First-principles data

pristine W(110), C atom (in C8H22MoN4; bonded to 2 H and N, and to 3 W of the surface; one of 2 alike) of reacted Mo(NMe2)4 (split into C8H22MoN4 (on W) and 2 × H (on W)), coverage 0.88 per nm²; r²SCAN on r²SCAN+rVV10 geometries (remark: other products may be lower); C Bader charge (ground state): -0.11 e; Q_Bader of C (final state, incl. core-hole charge): -0.90 e; increase in the adsorbate's Bader electron population with the core hole (an overestimate of the charge transfer): 0.78; spread of the C 1s initial-state shifts across like atoms (highest minus lowest): 0.31 eV
the gas-phase dissociative ionization e⁻ + TiCl4(SMe2) → TiCl4 + Me2S⁺ + 2 e⁻; PBE0-D3(BJ)//ωB97X-D3(BJ) (remark: not checked against measurements); minimum energy thermochemically required for the reaction at 0 K: 9.01 eV
gas-phase reaction InMe3(NCMe) → InMe3 + MeCN, NCMe: acetonitrile; r²SCAN-D4//PBE0-D3(BJ) (remark: this method missed its lab check); bond dissociation enthalpy (BDE) at 298 K: 43.1 kJ/mol
rutile TiO2, (001) film strained 50% of the way to the lattice of IrO2, space group P42/mnm, the ideal rutile cell's axes a ≤ b; PBEsol on r²SCAN+rVV10 geometries (remark: this method missed its lab check); optical relative permittivity parallel to a: 7.53; high-frequency dielectric constant along b: 7.53; ε_∞ along c: 8.76
Al(CH₃)₂Cl* dissociation to Al(CH₃)₂* + Cl* at the (321) surface of molybdenum; rev-vdW-DF2 (remark: this method missed its lab check; it probably has a faster way to split; no saddle, as the path falls straight to the products; the top lies below the separated reactants or products); top of the proposed energy profile, referenced to the adsorbed reactant: -0.08 eV; highest energy on the proposed pathway, relative to the vapor-phase reactant: -2.83 eV
α-As2Te3 [C2/m], Al on As's site, on the 4i site with 6 Te neighbours at a mean 2.88 Å; DD-RSH-CAM; shortest Al–Te bond length, q = 0: 2.71 Å; Al dopant offset from the lattice site at q = 0: 0.14 Å
O_i in a-In-Ga-Zn-O (In:Ga:Zn = 1:1:2), charge -2, as an oxide ion, with O bonded to Ga at 1.96 Å, Zn at 1.96 Å, In at 2.10 Å, Zn at 2.37 Å; DFT (r2SCAN) (remark: a learned potential made the glass); highest defect-mode frequency in the harmonic, fixed-host approximation: 546 cm⁻¹; net charge on that O (Bader partitioning): -1.30 e
MeOH adsorbed on 4H-SiC(0001), with one OH on each top Si atom, coverage 1.02 per nm², intact; r²SCAN+rVV10 (remark: not checked against measurements; an idealized termination); adsorbate binding energy E_b (more negative = stronger binding): -0.52 eV
gas-phase reaction InMe2(iPr) → InMe2 + iPr; a collision-limit estimate on ωB97M-V//PBE0-D3(BJ) (remark: not checked against measurements); upper bound on log10(k∞/s⁻¹) at 200 °C: -5.9; upper bound on log10(k∞/s⁻¹) at 300 °C: -1.6; upper bound on log10(k∞/s⁻¹) at 400 °C: 1.5
amidinate ligand loss from adsorbed Al(iPr-amd)(CH₃)₂ to give Al(CH₃)₂* and iPr-amd* on the mixed Al–Co termination of CoAl(110), iPr-amd: N,N'-diisopropylacetamidinate; RPBE//rev-vdW-DF2 (remark: this method puts whole depositions too far uphill); Δ_rE for separately adsorbed species: -0.31 eV
[Fe(CH₅N)(H₂O)₅]³⁺(aq), octahedral, sextet, ligand bound by 1 amine N; ligand, in any protonation state: methylamine; B3LYP-D4/C-PCM with no outer waters; length of the O–H bond to the most positive H atom: 0.974 Å; zero-point vibrational energy: 501.1 kJ/mol; CN(Fe): 6
gas-phase reaction Al(N(CH3)2)2(MeCp) → Al(MeCp) + CH3N(CH3)N(CH3)CH3; r²SCAN-D4//PBE0-D3(BJ) (remark: not checked against measurements); Δ_rH(298 K): 280.0 kJ/mol